When neutral interstitial He in Sr₃Si₅ (P31m) (24-atom cell, chemical potentials of the pure elements) is calculated with DFT (r2SCAN), the E_form is 0.39 eV.
We ran hybrid DFT (HSE06) on Ba₂Au₅Ga (I4mm) (remark: doubtful: it includes the strain energy of another functional's geometry) and found that its formation enthalpy is -0.54 eV atom⁻¹.
When a SrMnSb₂(1 0 1) slab (P4/nmm) (8.1 Å thick film) is calculated with DFT (r2SCAN) (remark: not the ground state; doubtful), the vacuum work function is 3.64 eV.
When Sc₃CoIn₂ (P4/mmm) is calculated with MACE-MPA-0 (machine-learned potential), the c44 is 53.23 GPa, the Poisson's ratio (Voigt–Reuss–Hill average) is 0.286, the polycrystalline longitudinal sound velocity is 4.634 km s⁻¹, the transverse acoustic velocity vT in polycrystalline form is 2.539 km s⁻¹ and the Debye characteristic temperature from elastic data is 310.1 K.
We ran DFT (r2SCAN) on a neutral Ni-site vacancy in Ni₂H (P3̄m1) (27 atoms per supercell) and found that its average outward displacement of the defect's nearest neighbors is 0.009 Å and its max. displacement of host atoms is 0.052 Å.
When a neutral O-site vacancy (4-fold site) in HfVO₄ (P2/c) (24 atoms per supercell) is calculated with DFT-PBEsol, the electronic density of states near the Fermi level (within about 0.4 eV) is 0.348 states/eV per atom, the spin polarization ratio near the Fermi energy is 87.65 %, the total spin moment ms of the cell is 4 μ_B and the largest atomic spin magnetic moment is 0.929 μ_B.
When substitutional Hf on the Mo site (site 2 of 2) in WMo₄Rh₅ (P4/mmm) (Hf doping level: 25%) is calculated with r2SCAN+rVV10, the electronic density of states near the Fermi level (within about 0.4 eV) is 0.648 states/eV per atom.
We ran hybrid DFT (HSE06) on As substituting for Si in Al2SiSe (I-42d) (1 in 8) and found that its calculated max. energy gap near EF is 1.692 eV and its calculated E_gap (HOMO-LUMO) is 0.000 eV.
When AgPdZnSi₂ (C2) is calculated with HSE12 (remark: doubtful), the mixing enthalpy with respect to C2/m Pd₂ZnSi₂ and C2/m Ag₂ZnSi₂ is 8.378 meV/atom.
When the (1 1 0) face of disilicon carbide (Si₂C) (P2/m) (7.7 Å thick film) is calculated with BLYP, the electronic density of states near the Fermi level (within about 0.2 eV) is 0.204 states/eV per atom.
We ran DFT-PBEsol on Ti₂Mo₆CN₃ (C2) and found that its electronic density of states near the Fermi level (within about 0.4 eV) is 0.478 states/eV per atom.
We ran DFT (r2SCAN) on Mn substituting for Cu in SrAgCu (I-4m2) (1 in 10) and found that its substitution energy E_sub is 0.74 eV.
We ran hybrid DFT (HSE06) on BeZn3Se3S (R3m) and found that its calculated VBM–CBM gap is 3.04 eV.
When a Sc₂RuNi(1 1 0) slab (Fm3̄m) (4.4 Å thick film) is calculated with DFT (r2SCAN), the surface energy per unit area is 1.71 J/m2.
When the (101) surface of BaTiPt (P4/nmm) (11.6 Å film) is calculated with r2SCAN+SOC (remark: doubtful: it includes the strain energy of another functional's geometry), the surface energy per unit area is 1.02 J/m2.
When a CrRh₃(0001) slab (P6₃/mmc) (4.2 Å thick film) is calculated with DFT (r2SCAN) (remark: doubtful), the total magnetic moment per atom is 0.29 μ_B/atom.
When Mg₂NiCoSb₂ (Ibam) is calculated with MACE-MPA-0 (machine-learned potential), the GH is 25.80 GPa, the polycrystalline Young's modulus (Hill) is 68.51 GPa, the highest Γ-point phonon frequency of the simulation cell is 236.3 cm^-1, the Poisson's ratio (Voigt–Reuss–Hill average) is 0.328, the polycrystalline longitudinal sound velocity is 4.064 km s⁻¹ and the transverse acoustic velocity vT in polycrystalline form is 2.056 km s⁻¹.
When In substituting for Co in Heusler MnCo2Si (Fm-3m) (12.5% In) is calculated with DFT (r2SCAN), the electronic density of states near the Fermi level (within about 0.4 eV) is 0.307 states/eV per atom, the spin polarization ratio near the Fermi energy is 34.04 %, the total spin moment ms of the cell is 21.53 μ_B and the largest atomic spin magnetic moment is 3.391 μ_B.
We ran DFT (r2SCAN) on a Ga₅NP₄(1 0 0) slab (Imm2) (5.6 Å thick film) and found that its surface energy per unit area is 0.94 J/m2.
When RbNa₂SbO₄ (I222) is calculated with DFT (r2SCAN), the V/N is 16.9 A^3/atom.
When a neutral C interstitial in TiIrGe (P-6m2) (36-atom cell) is calculated with r2SCAN+SOC, the electronic density of states near the Fermi level (within about 0.4 eV) is 0.539 states/eV per atom.
When substitutional Au on the Ni site (next to 3 Sb) in La₂Ni₂SbP (P6̄m2) (1 out of 8) is calculated with WC (remark: doubtful: it includes the strain energy of another functional's geometry), the substitution energy E_sub is 0.27 eV.
We ran DFT (r2SCAN) on B19 WIr (Pmma) and found that its electronic density of states near the Fermi level (within about 0.2 eV) is 0.592 states/eV per atom and its average vF is 6.000 10⁵ m/s.
We ran HSE06+D3(BJ) on V₂CS₂ (P3̄m1) (remark: doubtful: it includes the strain energy of another functional's geometry) and found that its formation enthalpy is -0.91 eV atom⁻¹.